DFT results

Pca2₁ HfO2 with Al on 6.25% and Ta on 6.25% of the cation sites ((001) layer under equibiaxial strain of 0%, one Hf28Al2Ta2O64 special quasi-random cell, domain-wall-free polarization reversal through the tetragonal phase) was studied in r2SCAN+rVV10 (remark: this method missed its lab check; the tetragonal structure is distorted; real films switch at far lower fields), where its E_c (intrinsic, max. path slope, forward) equals 11.9 MV/cm and its ideal coercive field from the steepest point of the switching energy profile, backward equals 15.1 MV/cm. The B_{C}–C_{i} pair in cubic diamond (C) (charge 0, spin 1/2, about Cs symmetry, nucleus: C with 4 C at 1.35 to 1.54 Å, 1.35 Å from the atom with the most spin) was studied in r2SCAN on HSE06 geometries (remark: in a test radical the isotropic part was over 25% off the all-electron value), where its ¹³C isotropic hyperfine parameter a_iso equals -26.4 MHz and its ¹³C anisotropic hyperfine parameter b (A∥ = a + 2b) equals 2.09 MHz.